Computed values

r2SCAN gives IrRhGe2 (Pmc21) (1 + 1 superlattice) a mean distance from Rh to its 10 nearest neighbours of 2.710 Å.